Simulation summary

CsRbOsO2F4 [Cm] | PBEsol (remark: doubtful) | ε(0) 9.7
ZnGaAlS₂O₂ [C2, #5] | r2SCAN+D3(BJ) | volume 16.2 Å³ per atom
KBe4As3 [P4/mmm] | SCAN | calculated E_g 0.74 eV
Pd₂Pt₃Ag₄ [Fmm2, #42] | EAM (force field) | bulk modulus 167 GPa